First-principles data

Within GGA-PBEsol, K2Li2ThO4 (C2/m) (-0.75% biaxial strain in the (001) plane) is found to have a volume of 15.7 Å^3/atom.

Within BEEF-vdW, 1T-NbSe2 (P-3m1) (+1.8% shear strain between [11-20] and [0001]) is found to have a density of electronic states g(E) within roughly 0.2 eV on either side of the Fermi level of 0.641 states/eV per atom, a mean carrier speed at the Fermi energy of 4.262 10⁵ m/s, an energy difference ΔE with respect to the unstrained lattice of 0.154 meV atom⁻¹ and a shearing stress (τ) of 0.110 GPa.